crystal	symmetry	system	theory	remark	result
gaseous MgCpH	-	name: (cyclopentadienyl)hydridomagnesium	binary-encounter-Bethe (BEB) theory on Hartree-Fock orbitals with an ωB97M-V threshold	not checked against measurements	peak total electron-impact ionisation cross-section 13.7 Å²; peak position of the electron-impact ionization cross section 67 eV
Ru(0001) (clean surface)	-	reaction RuO4 → RuO3* + O* at a full inhibitor layer of CF3COOH (bound by CF3COOH → C2O2F3* + ½ H2; 6.3 per nm²), A = 1.57 nm², P = 10 Pa	transition-state theory on optB88-vdW//r²SCAN+rVV10	not checked against measurements; from a constrained structure, not a true saddle; the inhibitors move aside, over an unknown barrier; the rate leaves out the wait in a deeper state, so may be far too fast; the top may be a constrained point on the way into the layer; with estimated vibrations	Arrhenius activation energy of the reaction from the adsorbed state at 250 °C 3.04 eV; log10(k/s⁻¹) from the adsorbed state at 250 °C -17.2; log10(k_−1/s⁻¹) for the reverse step at 250 °C -32.5; log10 of the probability of reaction per gas-surface collision at 250 °C -30.6
gas-phase fragmentation of the rearranged Ni(O)H⁺ cation to NiO⁺ and atomic hydrogen	-	-	ωB97M-V//ωB97X-D3(BJ)	not checked against measurements	ΔE_diss(0 K) 4.91 eV
rutile TiO2 with 1 Sc for Ti and 1 F for O in 8 formula units	-	lowest arrangement found, stress-free, space group Imm2, the ideal rutile cell's axes a ≤ b	PBEsol on r²SCAN+rVV10 geometries	not checked against measurements	mean Z*aa(F) -1.59 e; average Born effective charge of F along the b axis -1.59 e; Born effective charge along c averaged over all F ions -1.82 e; mean Z*aa(O) -2.95 e; average Born effective charge of O along the b axis -2.95 e; Born effective charge along c averaged over all O ions -3.52 e
Y4RuCd	F-43m	geometry optimized at the r²SCAN level	DFT-HSE06	-	Fermi velocity averaged over the Fermi surface 1.50 ×10⁵ m/s
RuSi	Pm-3m	freestanding 1.09-nm-thick (111)-oriented thin film, 13 atomic layers, Si-terminated on both sides, T = 300 K, transport along [10-1]	RPBE on rescaled r²SCAN geometries	not checked against measurements	G_ball/W (ΔEF = -0.2 eV) 8.93 G₀/nm; G_ball/W (ΔEF = -0.1 eV) 7.88 G₀/nm; G_ball/W (ΔEF = +0.1 eV) 7.09 G₀/nm; G_ball/W (ΔEF = +0.2 eV) 6.40 G₀/nm
Heusler ScAg2In	-	-	PBEsol + Boltzmann transport with electron-phonon scattering	the same calculation in r2SCAN missed its lab check on Hall coefficients for a constant mean free path	weak-field ordinary Hall coefficient at 295 K 0.999 ×10⁻¹⁰ m³/C; phonon-limited Hall mobility μH at 295 K 5.1 cm² V⁻¹ s⁻¹
monoclinic HfO2(010) between W(110) electrodes	-	O atom (bonded to 4 Hf at 2.10 to 2.35 Å; 3.9 Å into the monoclinic HfO2(010) from the electrode's outer plane) in a stack	PBEsol ΔSCF on r²SCAN geometries	atoms' shifts narrowly missed their lab check; one small model of the interface; the shift's zero is unsure by a few tenths of an eV	O 1s core-electron binding energy shift (ΔCEBE), zeroed at the mean 3 to 5.5 Å from the metal in the monoclinic HfO2(010) layer 0.26 eV; initial-state part of ΔEB(O 1s) w.r.t. the mean EB of sites 3–5.5 Å from the metal in monoclinic HfO2(010) 0.38 eV; final-state contribution to the O 1s core-level shift relative to the mean line 3 to 5.5 Å from the metal in monoclinic HfO2(010) -0.12 eV
wurtzite ZnO	P6_3mc	Ru_Zn, charge +3, spin 1/2, about Cs symmetry, nucleus: O with 4 Zn at 1.93 to 1.99 Å, 3.95 Å from the atom with the most spin, mean of 2 alike	DFT-HSE06	-	isotropic ¹⁷O HFCC -2.85 MHz; ¹⁷O anisotropic HFCC A_aniso (A∥ = A_iso + 2A_aniso) -1.26 MHz; quadrupolar coupling constant χ of oxygen-17 0.40 MHz; quadrupole asymmetry parameter 0.87; N↑ − N↓ in the atom's Voronoi cell 0.006 electrons; atomic p spin population ρp (PAW sphere) 0.005 electrons
Mo(110) (clean surface)	-	reaction ZnEt2 → ZnEt* + Et* (ZnEt2 = diethylzinc) at a full inhibitor layer of (dimethylamino)trimethylsilane (bound by SiMe3(NMe2) → SiC5H14N* + ½ H2; 2.0 per nm²), less one molecule per cell,, simulation cell cross-section 1.54 nm²	r²SCAN+rVV10	not checked against measurements	reaction energy before product desorption, relative to the separated reactants -2.91 eV
isolated system of two neutral iron atoms	-	lowest state found, impact parameter b = 0, vs. Ecm	scalar-relativistic LDA	not checked against measurements	classical turning point at 1000 eV 0.513 Å; classical turning point at 3000 eV 0.3592 Å
H adsorbed on clean Pt(111), coverage 22.5 nm⁻²	-	reaction 1/2 H2(g) → H(surface), 0.80 nm^2 surface supercell	RPBE//r²SCAN+rVV10	r2SCAN+rVV10 missed its lab check; a rebuilt layer, which a real surface needn't reach; r2SCAN+rVV10's magnetism here may be an artefact	mean reaction energy between zero coverage and this coverage -0.16 eV; mean reaction energy between 15.0 nm⁻² and this coverage 0.04 eV